Simulation summary

transition-state theory on RPBE//r2SCAN+rVV10 gives the reaction OH* → O* + H* (ligand's decomposition on a metal; following H2O → OH* + H) on bare Mo(110) facet (A = 1.12 nm² per surface cell) a log₁₀ of the first-order rate constant for barrier crossing at 100 °C, in s⁻¹ of 6.4, a log₁₀ of the first-order rate constant for barrier crossing at 200 °C, in s⁻¹ of 7.8, a log₁₀ of the first-order rate constant for barrier crossing at 300 °C, in s⁻¹ of 8.7 and a log₁₀ of the first-order rate constant for barrier crossing at 400 °C, in s⁻¹ of 9.4.

DFT-HSE06 predicts that cation-codoped polar orthorhombic HfO2 containing Lu (12.5% of cation sites) and Nb (12.5% of cation sites) (cell and ions relaxed to zero stress, single Hf24Lu4Nb4O64 SQS cell) (remark: not checked against measurements) has a polycrystalline bulk modulus in the Hill approximation of 190 GPa and a Hill average of the shear modulus, μ_H of 107 GPa.

r2SCAN+rVV10//rev-vdW-DF2 gives HCHO on Al/Ni-terminated NiAl(110) (remark: the same calculation in rev-vdW-DF2 missed its lab check on binding energies) a harmonic free energy of adsorption at 10 Pa and 200 °C of -0.08 eV, a harmonic free energy of adsorption at 10 Pa and 300 °C of 0.18 eV and a harmonic free energy of adsorption at 10 Pa and 400 °C of 0.44 eV.

DFT-r2SCAN gives W substituting for Al in w-AlN (remark: this charge state isn't settled) a nearest-neighbour W–N distance, charge state 0 of 1.98 Å and a W dopant offset from the lattice site at q = 0 of 0.38 Å.

DFT-r2SCAN predicts that an interstitial H atom adjacent to B substituting for Ge in zinc-blende SiGe (an ordered alloy, charge 0, C3v symmetry, atom: the defect's H, with 1 B and 1 Si as neighbours) has a B–H–Si bond angle of 180 deg.

CCSD(T)//ωB97X-D3(BJ) gives the gas-phase dissociative electron attachment e⁻ + ZnCl(OEt) → ZnCl + OEt⁻ (remark: not checked against measurements) a minimum energy thermochemically required for the reaction at 0 K of 2.08 eV.

DFT-r2SCAN predicts that an interstitial O2 in amorphous InGaZnO_x (In:Ga:Zn = 1:2:1) (charge 0, as a triplet O2 molecule, with O bonded to In at 2.59 Å, and O bonded to In at 2.45 Å) (remark: a learned potential made the glass) has an O–O bond distance of 1.217 Å, a highest defect-mode frequency in the harmonic, fixed-host approximation of 1473 cm^-1 and an average Bader effective charge of the O in question of -0.07 e.

DFT-r2SCAN predicts that Zr on Ru's site in amorphous Ru50Ta50 (mean over sites) (remark: a learned potential made the glass) has a net Bader charge of Zr of 1.25 e, a V_Bader(Zr) of 13.1 Å^3, an atomic magnetic moment of Zr of 0.0 μ_B and a distance from Zr to its nearest neighbor of 2.58 Å.